CaLa (space group P4/nmm), (110) facet, 10.5 Å thick film / r2SCAN meta-GGA / average distance from each atom to its closest neighbor 3.656 Å / slab thickness d between the centres of the outermost atoms 8.235 Å / smallest interatomic separation 3.524 Å
Mg4VO5 (space group I4/m), (001) surface, 8.5 Å film / HSE06 hybrid DFT (remark: not the ground state) / average distance from each atom to its closest neighbor 2.087 Å / slab thickness d between the centres of the outermost atoms 6.438 Å / smallest interatomic separation 2.074 Å
CrZn4 (space group I4/m), (110) surface, 4.2 Å film / r2SCAN meta-GGA / average distance from each atom to its closest neighbor 2.589 Å / slab thickness d between the centres of the outermost atoms 2.839 Å / smallest interatomic separation 2.584 Å
NbIrB3 (space group Cmcm), (001) surface, 6.3 Å film / r2SCAN meta-GGA / average distance from each atom to its closest neighbor 1.990 Å / slab thickness d between the centres of the outermost atoms 4.961 Å / smallest interatomic separation 1.737 Å
K2SCl6 (space group C2/m), (110) facet, 11.1 Å thick film / r2SCAN meta-GGA / average distance from each atom to its closest neighbor 2.544 Å / slab thickness d between the centres of the outermost atoms 8.342 Å / smallest interatomic separation 2.302 Å
RhCo2 (space group P4/nmm), (101) facet, 10.0 Å thick film / GGA-PBEsol / average distance from each atom to its closest neighbor 2.431 Å / slab thickness d between the centres of the outermost atoms 9.247 Å / smallest interatomic separation 2.339 Å
CaLa2Ru (space group C2/m), (100) surface, 12.6 Å film / r2SCAN meta-GGA / average distance from each atom to its closest neighbor 2.884 Å / slab thickness d between the centres of the outermost atoms 10.48 Å / smallest interatomic separation 2.628 Å
CaAgF3 (space group R3c), (11-20) facet, 11.9 Å thick film / HSE06 hybrid DFT / average distance from each atom to its closest neighbor 2.242 Å / slab thickness d between the centres of the outermost atoms 10.61 Å / smallest interatomic separation 2.179 Å